Simulation summary

InGa3Te2Se2 (P3m1) (ε_biax = -1.6% in the (0001) plane) was studied in SevenNet-0+D3(BJ) (machine-learned potential), where its E(ε) − E(0) equals 3.364 meV/atom and its mean biaxial stress (tension positive) equals -1.228 GPa. Within LDA, h-boron nitride (P6_3/mmc) (+3% [11-20] uniaxial strain) is found to have an E(ε) − E(0) of 20.29 meV/atom and a σ (uniaxial, tension positive) of 25.01 GPa. Within PET-OMat-S+D3(BJ) (machine-learned potential), a 2D slab of SnZrF6 (-1% in-plane biaxial strain) is found to have an E(ε) − E(0) of 1.048 meV/atom and a mean normal membrane stress (tension positive) of -0.651 N/m. Within PET-MAD-S 1.6 (machine-learned potential), Zr3TiPt4Si4 (Pm) (ε_biax = +1% in the (001) plane) is found to have an E(ε) − E(0) of 2.900 meV/atom and a mean biaxial stress (tension positive) of 2.855 GPa. A 2D slab of MoSe2 (molybdenum diselenide) (in-plane uniaxial ε = +0.5%, ⊥ shortest lattice translation) was studied in GGA-PBE, where its E(ε) − E(0) equals 0.253 meV/atom and its uniaxial membrane stress (negative in compression) equals 0.501 N/m. Within GGA-PBEsol, ZnSnPAs (I212121) (+1.5% uniaxial strain along [001]) is found to have an E(ε) − E(0) of 1.075 meV/atom and a σ (uniaxial, tension positive) of 1.035 GPa. Within LDA, ordered In0.2Ga0.8Sb (R3m) (-1.5% [0001] uniaxial strain) is found to have an E(ε) − E(0) of 1.868 meV/atom and a σ (uniaxial, tension positive) of -1.306 GPa. Within SevenNet-l3i5 (machine-learned potential), LaYAl2O6 (P4/mmm) (-1.6% [001] uniaxial strain) is found to have an E(ε) − E(0) of 2.049 meV/atom and a σ (uniaxial, tension positive) of -3.809 GPa. Within MACE-MPA-0+D3(BJ) (machine-learned potential), 2H delafossite copper gallium oxide (ε_biax = +1.6% in the (0001) plane) is found to have an E(ε) − E(0) of 4.189 meV/atom and a mean biaxial stress (tension positive) of 3.621 GPa. CaPt2Al9 (P6/mmm) (ε_biax = +1% in the (0001) plane) was studied in MACE-MPA-0 (machine-learned potential), where its E(ε) − E(0) equals 1.529 meV/atom and its mean biaxial stress (tension positive) equals 1.238 GPa. Within GFN1-xTB (tight binding), Mo3CrS4Se4 (P3m1) (-1.6% [11-20] uniaxial strain) (remark: doubtful: it relaxed to a cell whose proportions differ from the given one's by over 8%) is found to have an E(ε) − E(0) of 1.655 meV/atom and a σ (uniaxial, tension positive) of -1.911 GPa. Within SevenNet-0 (machine-learned potential), Mg2PBr (R3m) (ε_biax = -2% in the (11-20) plane) is found to have an E(ε) − E(0) of 2.562 meV/atom and a mean biaxial stress (tension positive) of -0.810 GPa. elpasolite Cs2KInF6 (strained +4.5% in shear between [110] and [001]) was studied in GGA-PBEsol, where its E(ε) − E(0) equals 1.473 meV/atom and its stress in shear equals 0.526 GPa. Within LDA, Ga3P2As (P3m1) (+0.75% [0001] uniaxial strain) is found to have an E(ε) − E(0) of 0.562 meV/atom and a σ (uniaxial, tension positive) of 1.184 GPa. Within PET-OMat-S (machine-learned potential), HfTaN2 (Amm2) (+2% uniaxial strain along [001]) is found to have an E(ε) − E(0) of 5.947 meV/atom and a σ (uniaxial, tension positive) of 8.514 GPa. Within PET-OMAD-S (machine-learned potential), InBP2 (P-4m2) (+4.5% biaxial strain in the (001) plane) is found to have an E(ε) − E(0) of 30.51 meV/atom and a mean biaxial stress (tension positive) of 6.009 GPa. Within PET-OMAD-S (machine-learned potential), Ga2NP (Cm) (+1.5% [001] uniaxial strain) is found to have an E(ε) − E(0) of 1.683 meV/atom and a σ (uniaxial, tension positive) of 2.296 GPa. ordered In0.5Al0.5N (P3m1) (ε_biax = -1% in the (10-10) plane) was studied in LDA, where its E(ε) − E(0) equals 2.532 meV/atom and its mean biaxial stress (tension positive) equals -3.238 GPa. zinc metasilicate ilmenite (+0.75% [1-100] uniaxial strain) was studied in MACE-MPA-0 (machine-learned potential), where its E(ε) − E(0) equals 0.434 meV/atom and its σ (uniaxial, tension positive) equals 1.971 GPa. Within r2SCAN+rVV10, ScTaCl8 (P2) (ε_biax = -1% in the (001) plane) (remark: doubtful: it includes the strain energy of another functional's geometry) is found to have an E(ε) − E(0) of -0.040 meV/atom. Within PET-OMAD-S (machine-learned potential), RbW2O6 (Fd-3m) (+1.6% (001) biaxial strain, out-of-plane dimension fixed) is found to have an E(ε) − E(0) of 7.090 meV/atom and a mean biaxial stress (tension positive) of 4.490 GPa. Within GGA-PBEsol, HgZnTe2 (P-4m2) (-2.25% uniaxial strain along [110]) is found to have an E(ε) − E(0) of 1.487 meV/atom and a σ (uniaxial, tension positive) of -0.647 GPa. ZrTiN2I2 (Pmm2) (-2.4% [100] uniaxial strain) was studied in PBE+D3(BJ), where its E(ε) − E(0) equals 6.256 meV/atom and its σ (uniaxial, tension positive) equals -3.681 GPa. Ti3HfCN3 (R3m) (ε_biax = +3% in the (0001) plane) was studied in PET-OMAD-S (machine-learned potential), where its E(ε) − E(0) equals 24.50 meV/atom and its mean biaxial stress (tension positive) equals 12.88 GPa.